DFT results

[HSE06] Al8SbAs7 (space group F-43m), Ag on Al's site, an ordered alloy, on the 16e site with 4 As neighbours at a mean 2.48 Å: distance from the Ag atom to its nearest neighbour, As (charge 0) = 2.55 Å, displacement of the Ag atom from the lattice site (charge 0) = 0.04 Å, distance from the Ag atom to its nearest neighbour, As (charge -1) = 2.56 Å, displacement of the Ag atom from the lattice site (charge -1) = 0.02 Å, distance from the Ag atom to its nearest neighbour, As (charge -2) = 2.55 Å, displacement of the Ag atom from the lattice site (charge -2) = 0.03 Å